Calculated properties

r2SCAN gives TbTiSi (space group P4/nmm, #129) a reflectance (450 nm) of 51 %, a reflectance (550 nm) of 47 %, a reflectance (633 nm) of 47 % and a reflectance (650 nm) of 46 %. r2SCAN predicts that MgAgAu2 (space group Pmmn) has a reflectance (450 nm) of 75 %, a reflectance (550 nm) of 84 %, a reflectance (633 nm) of 87 % and a reflectance (650 nm) of 87 %. r2SCAN+rVV10 gives Ba₃SnN (space group P6₃/mmc, #194) a reflectance (450 nm) of 29 %, a reflectance (550 nm) of 31 %, a reflectance (633 nm) of 34 % and a reflectance (650 nm) of 33 %. r2SCAN gives YRu₂Ge₂ (space group I4/mmm, #139) a reflectance (450 nm) of 41 %, a reflectance (550 nm) of 44 %, a reflectance (633 nm) of 47 % and a reflectance (650 nm) of 47 %. r2SCAN gives ZrCu₆Al₆ (space group Immm, #71) a reflectance (450 nm) of 53 %, a reflectance (550 nm) of 55 %, a reflectance (633 nm) of 56 % and a reflectance (650 nm) of 56 %. r2SCAN predicts that MgZrRh (space group P4/nmm, #129) has a reflectance (450 nm) of 57 %, a reflectance (550 nm) of 53 %, a reflectance (633 nm) of 51 % and a reflectance (650 nm) of 52 %. r2SCAN predicts that Sc₃SbPO (space group P2₁/m, #11) has a reflectance (450 nm) of 38 %, a reflectance (550 nm) of 37 %, a reflectance (633 nm) of 33 % and a reflectance (650 nm) of 33 %. r2SCAN predicts that Y₂Rh₂Au (space group P4/mbm, #127) has a reflectance (450 nm) of 56 %, a reflectance (550 nm) of 57 %, a reflectance (633 nm) of 59 % and a reflectance (650 nm) of 59 %. r2SCAN predicts that La₂Ag₅Zn₅ (space group Pmmm, #47) has a reflectance (450 nm) of 57 %, a reflectance (550 nm) of 65 %, a reflectance (633 nm) of 68 % and a reflectance (650 nm) of 69 %. r2SCAN predicts that CaPd4Si4 (space group P42/nmc) has a reflectance (450 nm) of 52 %, a reflectance (550 nm) of 56 %, a reflectance (633 nm) of 54 % and a reflectance (650 nm) of 53 %. r2SCAN predicts that Zr₂O (space group P4₂/mnm, #136) has a reflectance (450 nm) of 49 %, a reflectance (550 nm) of 47 %, a reflectance (633 nm) of 48 % and a reflectance (650 nm) of 48 %. r2SCAN gives Pd₆ZnSb₂ (space group P6̄2m, #189) a reflectance (450 nm) of 51 %, a reflectance (550 nm) of 57 %, a reflectance (633 nm) of 56 % and a reflectance (650 nm) of 55 %.